Relaxed structures from a DFT study of atomic H adsorbed on Si-terminated TaSi2(10-12) precovered with 13.8 H per nm²

They can include metastable forms and reference structures, such as a clean host or a free molecule. Learned potentials proposed many of the starting structures, and made any amorphous part.

A slab (H21Si60Ta27), relaxed in rev-vdW-DF2 with the first 45 atoms held:
108
Lattice="14.3049 0 0 -4.6427 10.6756 0 0 0 22.5" pbc="T T F"
Si 10.787 1.638 6
Si 6.519 2.264 6.038
Si -0.298 5.197 6
Si 9.74 5.822 6.038
Si 2.923 8.755 6
Si -1.344 9.381 6.038
Si 13.721 0.529 6.488
Si 2.636 4.087 6.488
Si 5.857 7.646 6.488
Ta 8.317 0.564 6.88
Si 4.068 1.101 6.86
Ta 11.538 4.123 6.88
Si 7.289 4.66 6.86
Ta 0.454 7.681 6.88
Si 10.509 8.218 6.86
Ta 0.257 3.004 7.31
Ta 3.478 6.563 7.31
Ta 6.698 10.121 7.31
Ta 1.67 0.107 7.74
Ta 4.891 3.665 7.74
Ta 8.112 7.224 7.74
Si 9.069 3.049 7.759
Si -2.015 6.607 7.759
Si 1.205 10.166 7.759
Si 12.182 1.921 8.132
Si 1.098 5.48 8.132
Si 4.319 9.038 8.132
Si 6.761 2.045 8.581
Si 2.493 2.671 8.62
Si 9.981 5.604 8.581
Si 5.714 6.229 8.62
Si -1.103 9.162 8.581
Si 8.935 9.788 8.62
Si 9.695 0.936 9.069
Si -1.389 4.494 9.069
Si 1.831 8.053 9.069
Si 0.042 1.508 9.442
Si 3.263 5.067 9.442
Si 6.483 8.625 9.442
Ta 4.291 0.971 9.461
Ta 7.512 4.53 9.461
Ta 10.733 8.088 9.461
Ta 10.536 3.411 9.891
Ta -0.548 6.97 9.891
Ta 2.672 10.528 9.891
Ta 11.948 0.503 10.302
Si 5.045 3.487 10.326
Ta 0.875 4.067 10.31
Si 8.255 6.995 10.33
Ta 4.084 7.638 10.296
Si -2.815 10.612 10.321
Si 8.189 2.288 10.707
Si 11.403 5.835 10.663
Si 0.318 9.405 10.675
Si 12.777 3.064 11.151
Si 1.707 6.634 11.154
Si 9.21 9.613 11.215
Si 4.932 10.165 11.154
Si 5.923 6.049 11.317
Si 2.712 2.497 11.477
Si 8.953 4.886 11.618
Si 5.674 1.364 11.675
Si -2.2 8.465 11.657
Ta 0.258 1.421 12.048
Ta 3.486 5.005 12.047
Ta 6.795 8.516 12.018
Si 10.354 1.907 12.086
Si -0.706 5.43 12.091
Si 2.552 8.974 12.095
Ta 3.395 0.147 12.432
Ta 6.628 3.754 12.379
Ta 9.715 7.347 12.503
Ta 11.203 4.412 12.837
Si 12.089 0.418 12.929
Ta 7.942 0.845 12.875
Si 4.349 7.503 12.938
Ta 0.07 7.961 12.869
Si 1.01 3.932 12.959
H 8.279 8.415 13.309
Si 4.338 3.002 13.44
Si 7.287 6.139 13.426
Si -3.72 10.014 13.408
Si -2.279 6.739 13.488
Si 1.007 10.29 13.489
H 0.759 1.094 13.774
Si 13.035 2.78 13.803
H 3.843 4.638 13.811
Si 1.807 6.183 13.789
Si 5.184 9.855 13.771
H 8.877 6.349 13.929
H -2.15 10.18 13.978
H 4.306 0.504 14.086
Si 8.467 3.242 14.106
H 5.913 3.532 14.086
H 10.679 7.574 14.152
H 9.995 3.798 14.252
H 6.716 0.398 14.449
H 8.853 1.603 14.369
H 11.828 5.348 14.44
H -1.191 7.516 14.419
H 0.875 8.849 14.404
H 3.903 2.646 14.825
H 6.738 6.496 14.779
H -4.206 9.798 14.809
H 2.15 5.975 15.244
H 5.513 9.568 15.217
H -0.959 2.484 15.252
H 8.268 3.492 15.577

A slab (H21Si60Ta27), relaxed in rev-vdW-DF2 with the first 45 atoms held:
108
Lattice="14.3049 0 0 -4.6427 10.6756 0 0 0 22.5" pbc="T T F"
Si 10.787 1.638 6
Si 6.519 2.264 6.038
Si -0.298 5.197 6
Si 9.74 5.822 6.038
Si 2.923 8.755 6
Si -1.344 9.381 6.038
Si 13.721 0.529 6.488
Si 2.636 4.087 6.488
Si 5.857 7.646 6.488
Ta 8.317 0.564 6.88
Si 4.068 1.101 6.86
Ta 11.538 4.123 6.88
Si 7.289 4.66 6.86
Ta 0.454 7.681 6.88
Si 10.509 8.218 6.86
Ta 0.257 3.004 7.31
Ta 3.478 6.563 7.31
Ta 6.698 10.121 7.31
Ta 1.67 0.107 7.74
Ta 4.891 3.665 7.74
Ta 8.112 7.224 7.74
Si 9.069 3.049 7.759
Si -2.015 6.607 7.759
Si 1.205 10.166 7.759
Si 12.182 1.921 8.132
Si 1.098 5.48 8.132
Si 4.319 9.038 8.132
Si 6.761 2.045 8.581
Si 2.493 2.671 8.62
Si 9.981 5.604 8.581
Si 5.714 6.229 8.62
Si -1.103 9.162 8.581
Si 8.935 9.788 8.62
Si 9.695 0.936 9.069
Si -1.389 4.494 9.069
Si 1.831 8.053 9.069
Si 0.042 1.508 9.442
Si 3.263 5.067 9.442
Si 6.483 8.625 9.442
Ta 4.291 0.971 9.461
Ta 7.512 4.53 9.461
Ta 10.733 8.088 9.461
Ta 10.536 3.411 9.891
Ta -0.548 6.97 9.891
Ta 2.672 10.528 9.891
Ta 11.954 0.518 10.303
Si 5.032 3.481 10.323
Ta 0.869 4.069 10.305
Si 8.249 7.015 10.318
Ta 4.078 7.637 10.346
Si -2.814 10.616 10.323
Si 8.173 2.278 10.676
Si 11.408 5.838 10.664
Si 0.314 9.407 10.682
Si 12.775 3.063 11.144
Si 5.955 6.024 11.237
Si 1.698 6.638 11.175
Si 9.201 9.611 11.21
Si 4.934 10.166 11.155
Si 2.713 2.5 11.462
Si 8.955 4.924 11.606
Si 5.669 1.366 11.703
Si -2.206 8.475 11.657
Ta 3.497 5.019 12.037
Ta 6.782 8.504 12.017
Ta 0.254 1.427 12.055
Si 10.362 1.912 12.074
Si -0.711 5.432 12.063
Si 2.539 8.995 12.055
Ta 3.392 0.153 12.44
Ta 6.613 3.763 12.364
Ta 9.684 7.356 12.517
Si 12.12 0.476 12.938
Ta 7.973 0.843 12.883
Si 0.996 3.893 12.947
Ta 11.185 4.404 12.857
Ta 0.055 7.948 12.868
Si 4.467 7.456 12.989
H 8.24 8.41 13.343
Si 4.325 3.01 13.436
Si 7.215 6.16 13.433
Si -3.72 10.019 13.401
Si 8.799 3.24 13.528
Si -2.295 6.771 13.478
Si 1 10.274 13.498
H 0.769 1.097 13.776
Si 13.034 2.796 13.816
H 3.893 4.72 13.8
Si 1.693 6.063 13.793
Si 5.391 10.043 13.783
H 8.832 6.347 13.909
H -2.151 10.184 13.985
H 4.312 0.502 14.099
H 5.895 3.488 14.08
H 10.665 7.558 14.173
H 3.824 7.836 14.316
H 6.735 0.33 14.449
H 8.805 1.729 14.383
H 9.916 3.963 14.433
H 11.88 5.357 14.404
H -1.199 7.505 14.426
H 0.883 8.821 14.399
H 3.855 2.67 14.813
H 6.734 6.421 14.835
H -4.209 9.789 14.799
H 2.084 5.911 15.246
H 5.634 9.651 15.224
H -0.938 2.513 15.263

A slab (H21Si60Ta27), relaxed in rev-vdW-DF2 with the first 45 atoms held:
108
Lattice="14.3049 0 0 -4.6427 10.6756 0 0 0 22.5" pbc="T T F"
Si 10.787 1.638 6
Si 6.519 2.264 6.038
Si -0.298 5.197 6
Si 9.74 5.822 6.038
Si 2.923 8.755 6
Si -1.344 9.381 6.038
Si 13.721 0.529 6.488
Si 2.636 4.087 6.488
Si 5.857 7.646 6.488
Ta 8.317 0.564 6.88
Si 4.068 1.101 6.86
Ta 11.538 4.123 6.88
Si 7.289 4.66 6.86
Ta 0.454 7.681 6.88
Si 10.509 8.218 6.86
Ta 0.257 3.004 7.31
Ta 3.478 6.563 7.31
Ta 6.698 10.121 7.31
Ta 1.67 0.107 7.74
Ta 4.891 3.665 7.74
Ta 8.112 7.224 7.74
Si 9.069 3.049 7.759
Si -2.015 6.607 7.759
Si 1.205 10.166 7.759
Si 12.182 1.921 8.132
Si 1.098 5.48 8.132
Si 4.319 9.038 8.132
Si 6.761 2.045 8.581
Si 2.493 2.671 8.62
Si 9.981 5.604 8.581
Si 5.714 6.229 8.62
Si -1.103 9.162 8.581
Si 8.935 9.788 8.62
Si 9.695 0.936 9.069
Si -1.389 4.494 9.069
Si 1.831 8.053 9.069
Si 0.042 1.508 9.442
Si 3.263 5.067 9.442
Si 6.483 8.625 9.442
Ta 4.291 0.971 9.461
Ta 7.512 4.53 9.461
Ta 10.733 8.088 9.461
Ta 10.536 3.411 9.891
Ta -0.548 6.97 9.891
Ta 2.672 10.528 9.891
Ta 11.954 0.515 10.312
Si 5.032 3.468 10.317
Ta 0.862 4.076 10.302
Si 8.268 7 10.31
Si -2.816 10.616 10.319
Ta 4.076 7.628 10.368
Si 8.166 2.29 10.681
Si 11.4 5.839 10.665
Si 0.307 9.409 10.686
Si 12.776 3.067 11.136
Si 5.983 6.002 11.179
Si 1.697 6.639 11.198
Si 9.195 9.604 11.209
Si 4.932 10.175 11.197
Si 2.714 2.499 11.391
Si 8.93 4.889 11.64
Si 5.661 1.365 11.694
Si -2.221 8.485 11.663
Ta 3.532 5.013 11.989
Si -0.718 5.432 12.047
Ta 6.777 8.485 12.007
Si 2.501 9.004 12.026
Ta 0.26 1.437 12.053
Si 10.338 1.911 12.08
Ta 6.575 3.749 12.386
Ta 3.384 0.182 12.45
Ta 9.68 7.343 12.511
Ta 7.943 0.808 12.838
Si 12.164 0.588 12.944
Si 1.026 3.883 12.933
Ta 11.194 4.415 12.855
Ta 0.029 7.942 12.867
Si 4.492 7.518 12.989
H 8.209 8.407 13.332
Si 4.287 2.945 13.398
H 4.439 5.881 13.442
Si 7.231 6.154 13.429
Si -3.712 10.03 13.392
Si 8.812 3.193 13.525
Si -2.298 6.777 13.47
Si 0.993 10.27 13.491
H 0.778 1.105 13.773
Si -1.23 2.87 13.829
Si 1.624 6.032 13.778
H 8.833 6.349 13.919
Si 5.687 10.014 13.857
H -2.148 10.215 13.999
H 4.312 0.527 14.095
H 5.85 3.436 14.095
H 10.653 7.558 14.166
H 8.967 0.158 14.309
H 3.801 7.907 14.282
H 6.703 0.382 14.434
H 9.93 3.998 14.393
H 11.892 5.362 14.397
H -1.205 7.509 14.428
H 0.881 8.819 14.385
H 3.761 2.756 14.79
H 6.743 6.427 14.828
H -4.209 9.786 14.784
H 2.197 5.938 15.174
H -0.877 2.577 15.269
H 5.891 9.66 15.304

A slab (H21Si60Ta27), relaxed in rev-vdW-DF2 with the first 45 atoms held:
108
Lattice="14.3049 0 0 -4.6427 10.6756 0 0 0 22.5" pbc="T T F"
Si 10.787 1.638 6
Si 6.519 2.264 6.038
Si -0.298 5.197 6
Si 9.74 5.822 6.038
Si 2.923 8.755 6
Si -1.344 9.381 6.038
Si 13.721 0.529 6.488
Si 2.636 4.087 6.488
Si 5.857 7.646 6.488
Ta 8.317 0.564 6.88
Si 4.068 1.101 6.86
Ta 11.538 4.123 6.88
Si 7.289 4.66 6.86
Ta 0.454 7.681 6.88
Si 10.509 8.218 6.86
Ta 0.257 3.004 7.31
Ta 3.478 6.563 7.31
Ta 6.698 10.121 7.31
Ta 1.67 0.107 7.74
Ta 4.891 3.665 7.74
Ta 8.112 7.224 7.74
Si 9.069 3.049 7.759
Si -2.015 6.607 7.759
Si 1.205 10.166 7.759
Si 12.182 1.921 8.132
Si 1.098 5.48 8.132
Si 4.319 9.038 8.132
Si 6.761 2.045 8.581
Si 2.493 2.671 8.62
Si 9.981 5.604 8.581
Si 5.714 6.229 8.62
Si -1.103 9.162 8.581
Si 8.935 9.788 8.62
Si 9.695 0.936 9.069
Si -1.389 4.494 9.069
Si 1.831 8.053 9.069
Si 0.042 1.508 9.442
Si 3.263 5.067 9.442
Si 6.483 8.625 9.442
Ta 4.291 0.971 9.461
Ta 7.512 4.53 9.461
Ta 10.733 8.088 9.461
Ta 10.536 3.411 9.891
Ta -0.548 6.97 9.891
Ta 2.672 10.528 9.891
Ta 11.941 0.527 10.291
Si 5.037 3.481 10.331
Ta 0.872 4.056 10.314
Si 8.261 6.987 10.347
Ta 4.076 7.636 10.345
Si -2.812 10.607 10.303
Si 8.171 2.291 10.704
Si 11.404 5.836 10.664
Si 0.326 9.407 10.681
Si 12.781 3.057 11.145
Si 9.16 9.593 11.141
Si 4.928 10.171 11.142
Si 5.95 6.018 11.248
Si 1.699 6.633 11.183
Si 2.701 2.488 11.501
Si 8.936 4.896 11.64
Si -2.155 8.436 11.62
Si 5.67 1.362 11.683
Ta 3.496 5.009 12.034
Ta 6.758 8.514 12.01
Ta 0.233 1.377 12.083
Si 10.32 1.936 12.059
Si -0.696 5.405 12.09
Si 2.536 8.992 12.058
Ta 3.391 0.13 12.438
Ta 6.624 3.753 12.385
Ta 9.704 7.436 12.586
Ta 11.191 4.42 12.84
Si 12.034 0.462 12.898
Ta 7.953 0.845 12.873
Ta 0.065 7.94 12.875
Si 1.002 3.827 12.971
Si 4.451 7.448 12.986
Si -3.628 9.847 13.154
Si 4.338 3.034 13.45
Si 7.235 6.179 13.433
H 8.215 8.461 13.354
Si -2.251 6.721 13.491
Si 1.006 10.272 13.497
H 0.384 0.533 13.84
Si 12.908 2.699 13.805
H 3.889 4.74 13.804
Si 1.648 6.001 13.792
Si 5.302 9.986 13.771
H 8.832 6.414 13.966
H -2.205 10.107 13.987
H 4.306 0.529 14.085
Si 8.467 3.251 14.103
H 5.922 3.545 14.099
H 10.74 7.568 14.197
H 10 3.804 14.257
H 3.795 7.794 14.316
H 8.851 1.611 14.372
H 11.821 5.334 14.442
H -1.162 7.476 14.436
H 0.906 8.815 14.397
H 6.723 0.357 14.452
H 3.887 2.685 14.83
H 6.719 6.421 14.826
H 13.237 2.389 15.248
H 2.039 5.865 15.246
H 5.573 9.623 15.214
H 8.273 3.502 15.575

A slab (H22Si60Ta27), relaxed in rev-vdW-DF2 with the first 45 atoms held:
109
Lattice="14.3049 0 0 -4.6427 10.6756 0 0 0 22.5" pbc="T T F"
Si 10.787 1.638 6
Si 6.519 2.264 6.038
Si -0.298 5.197 6
Si 9.74 5.822 6.038
Si 2.923 8.755 6
Si -1.344 9.381 6.038
Si 13.721 0.529 6.488
Si 2.636 4.087 6.488
Si 5.857 7.646 6.488
Ta 8.317 0.564 6.88
Si 4.068 1.101 6.86
Ta 11.538 4.123 6.88
Si 7.289 4.66 6.86
Ta 0.454 7.681 6.88
Si 10.509 8.218 6.86
Ta 0.257 3.004 7.31
Ta 3.478 6.563 7.31
Ta 6.698 10.121 7.31
Ta 1.67 0.107 7.74
Ta 4.891 3.665 7.74
Ta 8.112 7.224 7.74
Si 9.069 3.049 7.759
Si -2.015 6.607 7.759
Si 1.205 10.166 7.759
Si 12.182 1.921 8.132
Si 1.098 5.48 8.132
Si 4.319 9.038 8.132
Si 6.761 2.045 8.581
Si 2.493 2.671 8.62
Si 9.981 5.604 8.581
Si 5.714 6.229 8.62
Si -1.103 9.162 8.581
Si 8.935 9.788 8.62
Si 9.695 0.936 9.069
Si -1.389 4.494 9.069
Si 1.831 8.053 9.069
Si 0.042 1.508 9.442
Si 3.263 5.067 9.442
Si 6.483 8.625 9.442
Ta 4.291 0.971 9.461
Ta 7.512 4.53 9.461
Ta 10.733 8.088 9.461
Ta 10.536 3.411 9.891
Ta -0.548 6.97 9.891
Ta 2.672 10.528 9.891
Ta 11.958 0.51 10.305
Si 5.044 3.433 10.322
Ta 0.864 4.075 10.307
Si 8.271 7.051 10.317
Ta 4.083 7.623 10.304
Si -2.821 10.606 10.321
Si 8.183 2.279 10.661
Si 11.393 5.846 10.674
Si 0.336 9.4 10.726
Si 12.778 3.064 11.156
Si 6.001 6.064 11.208
Si 1.703 6.609 11.201
Si 4.915 10.187 11.151
Si 2.707 2.496 11.303
Si 9.155 9.617 11.458
Si 5.738 1.329 11.61
Si 8.89 4.907 11.654
Si -2.178 8.483 11.674
Ta 0.269 1.45 12.042
Ta 3.603 4.97 11.997
Ta 6.715 8.551 12.04
Si 10.376 1.867 12.088
Si -0.699 5.427 12.061
Si 2.513 9.012 12.108
Ta 3.405 0.201 12.373
Ta 9.837 7.275 12.425
Ta 6.495 3.798 12.496
Ta 7.984 0.862 12.832
Ta 11.151 4.396 12.87
Si 4.275 7.52 12.924
Ta 0.073 7.953 12.911
Si 12.091 0.345 12.955
Si 0.994 3.873 12.964
H 5.052 4.853 13.309
Si 4.044 2.616 13.411
Si 7.355 6.457 13.405
Si -3.538 10.106 13.423
Si 8.801 3.181 13.487
Si -2.232 6.729 13.487
H 0.619 1.069 13.802
Si 12.817 2.552 13.8
Si 1.994 5.872 13.85
H 7.202 8.202 13.768
Si 5.089 9.814 13.795
H 5.63 2.795 13.92
H 8.931 6.604 13.96
H 7.457 4.026 14.148
H 10.735 7.618 14.089
Si 0.578 10.476 14.116
H -1.952 10.585 14.073
H 6.769 0.271 14.253
H 0.942 7.027 14.303
H 8.604 1.786 14.44
H 9.894 3.941 14.42
H 11.95 5.3 14.41
H -1.199 7.586 14.435
H 0.899 8.888 14.376
H 3.471 2.95 14.763
H 6.867 6.249 14.807
H -3.976 9.763 14.811
H 5.405 9.531 15.246
H 13.177 2.345 15.252
H 2.352 5.731 15.305
H 5.024 0.064 15.585

A slab (H22Si60Ta27), relaxed in rev-vdW-DF2 with the first 45 atoms held:
109
Lattice="14.3049 0 0 -4.6427 10.6756 0 0 0 22.5" pbc="T T F"
Si 10.787 1.638 6
Si 6.519 2.264 6.038
Si -0.298 5.197 6
Si 9.74 5.822 6.038
Si 2.923 8.755 6
Si -1.344 9.381 6.038
Si 13.721 0.529 6.488
Si 2.636 4.087 6.488
Si 5.857 7.646 6.488
Ta 8.317 0.564 6.88
Si 4.068 1.101 6.86
Ta 11.538 4.123 6.88
Si 7.289 4.66 6.86
Ta 0.454 7.681 6.88
Si 10.509 8.218 6.86
Ta 0.257 3.004 7.31
Ta 3.478 6.563 7.31
Ta 6.698 10.121 7.31
Ta 1.67 0.107 7.74
Ta 4.891 3.665 7.74
Ta 8.112 7.224 7.74
Si 9.069 3.049 7.759
Si -2.015 6.607 7.759
Si 1.205 10.166 7.759
Si 12.182 1.921 8.132
Si 1.098 5.48 8.132
Si 4.319 9.038 8.132
Si 6.761 2.045 8.581
Si 2.493 2.671 8.62
Si 9.981 5.604 8.581
Si 5.714 6.229 8.62
Si -1.103 9.162 8.581
Si 8.935 9.788 8.62
Si 9.695 0.936 9.069
Si -1.389 4.494 9.069
Si 1.831 8.053 9.069
Si 0.042 1.508 9.442
Si 3.263 5.067 9.442
Si 6.483 8.625 9.442
Ta 4.291 0.971 9.461
Ta 7.512 4.53 9.461
Ta 10.733 8.088 9.461
Ta 10.536 3.411 9.891
Ta -0.548 6.97 9.891
Ta 2.672 10.528 9.891
Ta 11.949 0.511 10.303
Si 5.049 3.481 10.318
Ta 0.872 4.066 10.301
Si 8.256 6.993 10.326
Ta 4.076 7.636 10.306
Si -2.819 10.61 10.317
Si 8.186 2.29 10.707
Si 11.405 5.834 10.665
Si 0.322 9.395 10.689
Si 12.78 3.073 11.152
Si 1.689 6.625 11.183
Si 9.206 9.609 11.212
Si 4.939 10.176 11.152
Si 5.923 6.034 11.289
Si 2.705 2.478 11.435
Si 8.95 4.88 11.624
Si 5.677 1.364 11.667
Si -2.183 8.466 11.654
Ta 0.252 1.414 12.041
Ta 3.476 4.981 12.042
Ta 6.789 8.504 12.018
Si 10.351 1.921 12.081
Si -0.7 5.424 12.093
Si 2.548 8.989 12.093
Ta 3.393 0.149 12.427
Ta 6.618 3.747 12.378
Ta 9.701 7.356 12.51
Ta 11.197 4.412 12.84
Si 12.12 0.474 12.93
Ta 7.951 0.854 12.878
Si 4.398 7.621 12.926
Ta 0.079 7.943 12.936
Si 1.051 3.962 12.952
H 8.256 8.415 13.33
Si 4.317 2.972 13.414
Si 7.27 6.137 13.42
Si -3.728 10.022 13.41
Si -2.293 6.742 13.476
Si 1.015 10.321 13.48
H 0.778 1.137 13.767
Si -1.129 2.925 13.812
H 3.903 4.731 13.798
Si 2.414 6.494 13.844
Si 5.339 10.047 13.789
H 8.862 6.348 13.92
H -2.152 10.18 13.97
H 4.301 0.5 14.082
Si 8.476 3.262 14.092
H 5.892 3.505 14.077
H 0.818 6.803 14.223
H 10.677 7.58 14.152
H 10.003 3.829 14.267
H 6.72 0.429 14.45
H 8.86 1.623 14.367
H 11.837 5.353 14.433
H -1.235 7.572 14.415
H 0.772 8.983 14.445
H 3.868 2.67 14.808
H 6.74 6.472 14.787
H -4.201 9.812 14.816
H 5.618 9.662 15.223
H -0.841 2.607 15.262
H 2.642 6.305 15.316
H 8.27 3.514 15.563

A slab (H22Si60Ta27), relaxed in rev-vdW-DF2 with the first 45 atoms held:
109
Lattice="14.3049 0 0 -4.6427 10.6756 0 0 0 22.5" pbc="T T F"
Si 10.787 1.638 6
Si 6.519 2.264 6.038
Si -0.298 5.197 6
Si 9.74 5.822 6.038
Si 2.923 8.755 6
Si -1.344 9.381 6.038
Si 13.721 0.529 6.488
Si 2.636 4.087 6.488
Si 5.857 7.646 6.488
Ta 8.317 0.564 6.88
Si 4.068 1.101 6.86
Ta 11.538 4.123 6.88
Si 7.289 4.66 6.86
Ta 0.454 7.681 6.88
Si 10.509 8.218 6.86
Ta 0.257 3.004 7.31
Ta 3.478 6.563 7.31
Ta 6.698 10.121 7.31
Ta 1.67 0.107 7.74
Ta 4.891 3.665 7.74
Ta 8.112 7.224 7.74
Si 9.069 3.049 7.759
Si -2.015 6.607 7.759
Si 1.205 10.166 7.759
Si 12.182 1.921 8.132
Si 1.098 5.48 8.132
Si 4.319 9.038 8.132
Si 6.761 2.045 8.581
Si 2.493 2.671 8.62
Si 9.981 5.604 8.581
Si 5.714 6.229 8.62
Si -1.103 9.162 8.581
Si 8.935 9.788 8.62
Si 9.695 0.936 9.069
Si -1.389 4.494 9.069
Si 1.831 8.053 9.069
Si 0.042 1.508 9.442
Si 3.263 5.067 9.442
Si 6.483 8.625 9.442
Ta 4.291 0.971 9.461
Ta 7.512 4.53 9.461
Ta 10.733 8.088 9.461
Ta 10.536 3.411 9.891
Ta -0.548 6.97 9.891
Ta 2.672 10.528 9.891
Ta 11.947 0.506 10.3
Si 5.053 3.485 10.316
Ta 0.877 4.07 10.319
Si 8.256 6.995 10.331
Ta 4.086 7.634 10.304
Si -2.817 10.612 10.315
Si 8.187 2.292 10.707
Si 11.395 5.836 10.661
Si 0.323 9.4 10.686
Si 12.775 3.066 11.152
Si 1.691 6.638 11.208
Si 9.209 9.615 11.215
Si 4.93 10.164 11.152
Si 5.94 6.054 11.305
Si 2.711 2.502 11.446
Si 8.95 4.885 11.617
Si 5.69 1.369 11.655
Si -2.185 8.465 11.658
Ta 3.522 5.014 12.026
Ta 6.797 8.526 12.016
Ta 0.26 1.431 12.052
Si 10.35 1.904 12.08
Si -0.729 5.432 12.065
Si 2.56 8.969 12.107
Ta 3.395 0.159 12.412
Ta 6.621 3.759 12.382
Ta 9.724 7.35 12.497
Ta 11.191 4.407 12.833
Si 12.079 0.386 12.924
Ta 7.947 0.849 12.872
Si 4.374 7.507 12.946
Ta 0.064 7.949 12.919
Si 0.92 3.885 12.979
H 8.28 8.4 13.309
Si 4.328 2.958 13.393
Si 7.282 6.141 13.428
Si -3.715 10.007 13.398
Si -2.293 6.73 13.489
Si 1.016 10.32 13.463
H 0.735 1.073 13.778
Si 12.886 2.644 13.802
H 3.82 4.651 13.792
Si 5.148 9.823 13.776
Si 1.971 5.837 13.896
H 8.874 6.345 13.914
H -2.14 10.18 13.959
H 4.306 0.502 14.07
Si 8.45 3.246 14.114
H 5.896 3.492 14.08
H 9.974 3.802 14.248
H 10.666 7.567 14.157
H 0.926 7.015 14.302
H 6.721 0.417 14.44
H 8.849 1.608 14.37
H 11.83 5.341 14.441
H -1.23 7.552 14.42
H 0.73 8.992 14.43
H 3.854 2.663 14.783
H 6.741 6.513 14.781
H -4.191 9.793 14.804
H 5.501 9.558 15.221
H 13.207 2.369 15.254
H 2.307 5.724 15.355
H 8.253 3.485 15.587

A slab (H22Si60Ta27), relaxed in rev-vdW-DF2 with the first 45 atoms held:
109
Lattice="14.3049 0 0 -4.6427 10.6756 0 0 0 22.5" pbc="T T F"
Si 10.787 1.638 6
Si 6.519 2.264 6.038
Si -0.298 5.197 6
Si 9.74 5.822 6.038
Si 2.923 8.755 6
Si -1.344 9.381 6.038
Si 13.721 0.529 6.488
Si 2.636 4.087 6.488
Si 5.857 7.646 6.488
Ta 8.317 0.564 6.88
Si 4.068 1.101 6.86
Ta 11.538 4.123 6.88
Si 7.289 4.66 6.86
Ta 0.454 7.681 6.88
Si 10.509 8.218 6.86
Ta 0.257 3.004 7.31
Ta 3.478 6.563 7.31
Ta 6.698 10.121 7.31
Ta 1.67 0.107 7.74
Ta 4.891 3.665 7.74
Ta 8.112 7.224 7.74
Si 9.069 3.049 7.759
Si -2.015 6.607 7.759
Si 1.205 10.166 7.759
Si 12.182 1.921 8.132
Si 1.098 5.48 8.132
Si 4.319 9.038 8.132
Si 6.761 2.045 8.581
Si 2.493 2.671 8.62
Si 9.981 5.604 8.581
Si 5.714 6.229 8.62
Si -1.103 9.162 8.581
Si 8.935 9.788 8.62
Si 9.695 0.936 9.069
Si -1.389 4.494 9.069
Si 1.831 8.053 9.069
Si 0.042 1.508 9.442
Si 3.263 5.067 9.442
Si 6.483 8.625 9.442
Ta 4.291 0.971 9.461
Ta 7.512 4.53 9.461
Ta 10.733 8.088 9.461
Ta 10.536 3.411 9.891
Ta -0.548 6.97 9.891
Ta 2.672 10.528 9.891
Ta 11.947 0.503 10.305
Si 5.038 3.48 10.33
Ta 0.867 4.07 10.307
Si 8.262 6.995 10.325
Ta 4.089 7.632 10.306
Si -2.81 10.612 10.32
Si 8.182 2.289 10.709
Si 11.399 5.836 10.661
Si 0.308 9.407 10.674
Si 12.774 3.059 11.146
Si 1.715 6.64 11.188
Si 9.218 9.61 11.206
Si 4.931 10.178 11.155
Si 5.953 6.035 11.258
Si 2.714 2.501 11.45
Si 8.954 4.885 11.614
Si 5.687 1.355 11.674
Si -2.2 8.469 11.659
Ta 6.816 8.526 12.009
Ta 0.255 1.423 12.056
Si 10.342 1.916 12.076
Ta 3.505 5.011 12.067
Si -0.725 5.426 12.067
Si 2.523 8.964 12.09
Ta 3.402 0.158 12.436
Ta 6.621 3.757 12.382
Ta 9.72 7.344 12.497
Ta 11.2 4.407 12.835
Si 12.092 0.42 12.926
Ta 7.953 0.848 12.884
Si 0.972 3.838 12.942
Si 4.474 7.747 12.906
Ta 0.051 7.951 12.867
H 8.288 8.422 13.306
Si 4.344 2.94 13.419
Si 7.286 6.149 13.408
Si -3.709 10.004 13.401
H 4.191 6.272 13.5
Si -2.289 6.734 13.486
Si 1.01 10.273 13.496
H 0.752 1.07 13.775
Si 12.925 2.691 13.808
H 3.694 4.5 13.817
Si 1.554 5.973 13.796
Si 5.3 10.007 13.821
H 8.866 6.351 13.923
H -2.145 10.194 13.982
H 4.311 0.477 14.097
Si 8.454 3.262 14.112
H 5.904 3.533 14.085
H 10.668 7.566 14.153
H 9.978 3.825 14.252
H 8.836 1.629 14.384
H 11.825 5.341 14.438
H -1.204 7.509 14.418
H 0.872 8.824 14.406
H 6.723 0.374 14.455
H 3.932 2.601 14.819
H 6.725 6.51 14.757
H -4.196 9.785 14.802
H 2.025 5.847 15.226
H -1.039 2.416 15.255
H 5.623 9.652 15.252
H 8.257 3.509 15.584
